Calculated properties

We ran r2SCAN+D3(BJ) on HfSeTe [Pm] and found that its lattice constant a is 6.678 Å, its lattice constant b is 3.866 Å, its lattice constant c is 13.21 Å, its density is 7.500 g/cm³, its mean distance to the nearest neighbour is 2.737 Å and its β of the conventional cell is 90.33 °.